diamond cubic Si (Fd-3m), O<sub>i</sub>–Al<sub>Si</sub> complex, charge 0, spin 1/2, about Cs symmetry, nucleus: Si with 4 Si at 2.31 to 2.36 Å, 2.31 Å from the atom with the most spin / PBEsol on HSE06 geometries (remark: this charge is never the stable one; probably depends on the cell's size; sensitive to the k-mesh; rough, as it's sensitive to the k-mesh; the isotropic part lacks core polarization) / isotropic ²⁹Si hyperfine coupling a -2.77 MHz / axial ²⁹Si hyperfine coupling b (A∥ = a + 2b) -2.79 MHz